Calculated properties

We ran r²SCAN on a neutral Mo vacancy defect in orthorhombic aluminum molybdate and found that its net magnetic moment of the vacancy supercell relative to the pristine supercell is 2 μ_B. We ran r²SCAN on the (010) surface of Mn5Ga (Cmmm) and found that its H₂O adsorption energy ΔE_ads in the molecular state from r2SCAN is -0.55 eV. We ran r²SCAN on Gd₃HgC (Pm3̄m) and found that its calculated energy band gap is 0.00 eV. We ran r²SCAN+rVV10 on Sr₄Zr₃TiO₁₂ (I4mm) and found that its E_form is -3.57 eV per atom. We ran r²SCAN+rVV10 on BaPdGe₂ (Cmcm) and found that its incompressibility is 71 GPa. We ran r²SCAN, against HSE06's band edges on Sb on Sn's site in La3SnO6 (R-3) and found that its depth of the donor charge transition level from the CBM is 1.90 eV, its acceptor level above the VBM is 1.41 eV and its energy separation between the deepest defect level and the nearest band edge is 1.41 eV. When Cu2CdSnTe2Se2 (C2) is calculated with r²SCAN+rVV10, the E_form is -0.33 eV per atom. When a neutral O vacancy in Bi8Rh8O27 (P-4m2) (O-rich) is calculated with r²SCAN, the defect formation energy is 2.26 eV.